Relaxed structures from a DFT study of a C dangling bond (backed by three Si) near the interface of SiO2 on the polar faces of 4H-SiC

They can include metastable forms and reference structures, such as a clean host or a free molecule. Learned potentials proposed many of the starting structures, and made any amorphous part.

A reaction's end (C91H8O63Si120, charge -1, net moment 1 μB), relaxed in HSE06:
282
Lattice="11.0972 0 0 -0.4268 11.089 0 -0.8096 0.6209 25.9901" pbc="T T T"
C 4.052 4.664 0.547
C 1.897 2.398 0.628
Si 0.566 3.717 0.572
C 4.923 1.644 0.665
C 9.908 3.05 0.708
C 6.148 6.875 0.733
C 3.168 7.652 0.679
C 8.257 9.048 0.727
C 10.826 0.154 0.769
C 7.914 1.031 0.794
C 7.01 3.903 0.824
C 1.08 5.498 0.8
C 9.214 6.042 0.797
C 5.29 9.831 0.806
C 2.298 10.593 0.764
C 0.169 8.337 0.991
Si 3.6 2.923 1.239
Si 5.727 5.143 1.334
Si 2.787 5.899 1.302
Si 7.871 7.316 1.341
Si 7.012 10.333 1.317
Si 1.435 0.724 1.37
Si 6.572 2.188 1.399
Si 8.729 4.32 1.412
Si 4.874 8.106 1.364
Si 1.896 8.858 1.372
Si 9.957 9.55 1.394
Si 4.017 11.062 1.376
Si 9.614 1.408 1.498
Si -0.214 6.598 1.476
C 3.607 2.92 3.165
C 5.727 5.134 3.23
C 2.786 5.876 3.208
C 7.883 7.33 3.235
C 4.882 8.093 3.246
C 7.026 10.328 3.223
C 1.458 0.705 3.252
C 9.593 1.421 3.335
C 6.577 2.173 3.275
C 0.617 3.649 3.251
C 8.734 4.372 3.281
C -0.23 6.599 3.33
C 1.906 8.835 3.265
C 9.987 9.556 3.284
C 4.025 11.056 3.256
Si 2.29 4.137 3.805
Si 6.598 8.585 3.848
Si 6.16 0.448 3.879
Si 3.17 1.207 3.855
Si 0.215 1.981 3.883
Si 8.295 2.657 3.901
Si 5.291 3.409 3.859
Si 10.475 4.834 3.875
Si 7.447 5.607 3.865
Si 4.46 6.364 3.872
Si 1.496 7.093 3.874
Si 9.583 7.826 3.901
Si 3.609 9.33 3.885
Si 0.612 10.066 3.881
Si 8.721 10.79 3.91
C 2.349 4.145 5.746
C 6.593 8.582 5.749
C 6.164 0.434 5.77
C 3.179 1.193 5.764
C 0.196 1.913 5.79
C 8.293 2.651 5.784
C 5.307 3.4 5.761
C 10.436 4.873 5.781
C 7.443 5.614 5.76
C 4.463 6.367 5.765
C 1.493 7.094 5.769
C 9.58 7.832 5.785
C 3.609 9.323 5.779
C 0.619 10.053 5.781
C 8.72 10.779 5.791
Si 1.472 0.695 6.398
Si 9.584 1.419 6.384
Si 6.583 2.157 6.381
Si 3.604 2.915 6.39
Si 0.638 3.647 6.364
Si 8.733 4.381 6.375
Si 5.732 5.128 6.373
Si 2.763 5.856 6.388
Si -0.221 6.592 6.372
Si 7.866 7.344 6.37
Si 4.888 8.087 6.385
Si 1.904 8.818 6.394
Si 10.008 9.555 6.4
Si 7.014 10.297 6.4
Si 4.03 11.048 6.396
C 7.862 7.348 8.248
C 1.479 0.687 8.297
C 9.577 1.408 8.263
C 6.58 2.141 8.268
C 3.613 2.899 8.295
C 0.645 3.643 8.259
C 8.73 4.372 8.26
C 5.728 5.126 8.258
C 2.76 5.858 8.291
C -0.212 6.599 8.255
C 4.888 8.083 8.28
C 1.906 8.815 8.288
C 10.011 9.553 8.289
C 7.014 10.296 8.295
C 4.033 11.038 8.296
Si 10.043 3.121 8.848
Si 6.993 3.871 8.84
Si 9.164 6.128 8.827
Si 7.876 0.934 8.916
Si 4.882 1.668 8.943
Si 1.908 2.418 8.923
Si 4.033 4.622 8.92
Si 1.052 5.359 8.909
Si 6.164 6.846 8.893
Si 3.187 7.581 8.919
Si 0.197 8.316 8.902
Si 8.297 9.061 8.904
Si 5.308 9.802 8.926
Si 2.329 10.541 8.917
Si -0.664 11.284 8.908
C 10.054 3.103 10.713
C 6.984 3.857 10.692
C 9.163 6.13 10.677
C 7.879 0.933 10.83
C 1.908 2.42 10.835
C 4.039 4.618 10.83
C 1.053 5.352 10.823
C 6.166 6.841 10.791
C 3.193 7.579 10.826
C 0.194 8.306 10.795
C 8.296 9.056 10.8
C 5.309 9.796 10.832
C 2.327 10.536 10.809
C -0.667 11.285 10.803
C 4.881 1.661 10.874
Si 8.734 4.363 11.091
Si 1.472 0.686 11.41
Si 5.772 5.101 11.388
Si -0.256 6.57 11.394
Si 7.883 7.308 11.386
Si 1.897 8.81 11.418
Si 10.014 9.553 11.394
Si 7.022 10.29 11.438
Si 9.589 1.436 11.454
Si 6.607 2.173 11.452
Si 3.601 2.909 11.501
Si 0.604 3.63 11.457
Si 2.765 5.853 11.452
Si 4.901 8.071 11.464
Si 4.02 11.009 11.481
C 8.741 4.342 12.816
C 1.476 0.682 13.27
C 5.82 5.085 13.27
C -0.283 6.535 13.295
C 7.903 7.273 13.281
C 1.879 8.801 13.294
C 10.017 9.563 13.264
C 7.023 10.283 13.328
C 9.584 1.457 13.437
C 6.622 2.181 13.386
C 0.565 3.63 13.414
C 2.786 5.864 13.359
C 4.921 8.061 13.407
C 4.018 10.985 13.405
C 3.583 2.924 13.467
Si 10.195 4.797 13.843
Si 7.64 5.441 13.789
Si 9.598 7.817 13.839
Si 8.358 2.886 13.874
Si 4.558 6.302 13.919
Si 1.421 7.076 13.891
Si 0.618 10.049 13.882
Si 8.73 10.777 13.932
Si 6.17 0.429 13.959
Si 3.159 1.149 13.969
Si 0.226 1.876 13.998
Si 5.35 3.418 13.959
Si 2.25 4.199 14.036
Si 6.667 8.529 13.957
Si 3.557 9.22 14.033
C 8.721 4.413 15.132
H 1.259 7.146 15.338
O 4.803 6.166 15.549
O 9.545 7.939 15.47
O 0.666 10.207 15.528
O 6.062 0.417 15.575
O 2.947 1.02 15.602
O 5.516 3.63 15.591
O 6.996 8.555 15.588
O 8.736 10.505 15.563
O 0.429 1.652 15.66
O 2.003 4.479 15.653
O 3.329 8.944 15.653
Si 8.492 8.993 16.122
Si 1.523 0.53 16.227
H 8.703 4.452 16.217
Si 5.195 4.918 16.514
Si 6.228 0.711 17.135
H 10.402 1.742 17.077
Si 2.41 5.135 17.082
O 2.442 6.747 17.073
Si 3.078 8.24 17.106
O 7.456 1.737 17.31
O 3.891 4.581 17.402
O 6.282 5.273 17.649
O 4.897 1.416 17.739
O 8.757 8.912 17.689
O 4.533 8.167 17.791
O 6.084 10.369 17.849
O 1.198 11.456 17.83
O 10.019 1.501 17.93
O 2.081 9.077 18.067
O 1.519 4.587 18.31
Si 8.61 2.102 18.378
O 8.706 3.724 18.502
Si 5.585 9.041 18.633
O 8.948 6.428 18.68
Si 8.394 7.936 18.92
O 6.783 8.036 19.033
Si 1.471 10.288 18.951
Si 4.571 2.188 19.128
O 3.017 2.593 19.233
Si 5.893 5.009 19.241
O 5.511 3.45 19.381
Si 8.705 5.024 19.469
Si 1.91 3.693 19.618
H 4.841 5.894 19.73
O 0.092 9.95 19.714
O 8.182 1.378 19.759
O 4.872 9.54 19.977
O 0.556 2.954 20.102
O 7.236 5.195 20.125
O 2.521 10.643 20.152
O 4.965 1.144 20.284
O 9.063 8.513 20.254
O 9.808 4.786 20.613
Si 4.066 10.744 20.667
O 2.461 4.631 20.846
Si 10.094 9.596 20.854
Si -0.478 3.518 21.225
Si 8.684 1.091 21.265
O 9.234 10.886 21.317
O 9.587 2.377 21.668
O 1.036 6.622 21.787
O -0.293 8.891 22.128
O 7.352 0.895 22.182
Si 1.669 5.176 22.167
O 4.523 10.647 22.213
O 0.467 4.099 22.406
Si 0.143 7.5 22.819
Si 5.625 11.508 23.055
O 9.94 6.6 23.214
O 2.526 5.428 23.514
O 5.218 1.571 23.783
O 8.304 4.371 24.004
O 1.101 7.774 24.113
O 9.511 1.984 24.285
O 4.134 3.698 24.283
O 5.042 6.011 24.332
O 3.895 8.199 24.319
O 6.674 8.224 24.348
O 2.218 10.043 24.32
O 6.161 10.629 24.283
O -0.039 11.394 24.335
O 2.684 1.522 24.353
Si 9.407 5.568 24.351
O 8.716 10.343 24.376
Si 3.667 5.169 24.648
Si 4.107 2.188 24.767
Si 2.377 8.518 24.813
O -0.45 4.669 24.878
Si 5.284 7.523 24.865
Si 7.309 9.668 24.868
Si 1.461 11.324 24.911
Si 9.572 11.657 24.902
Si 8.539 3.082 25.003
O 7.242 2.094 25.388
O 8.678 6.626 25.369
H 1.239 2.817 25.549
H 6.225 4.513 25.72
H 4.461 10.451 25.703
H 0.33 6.465 25.755
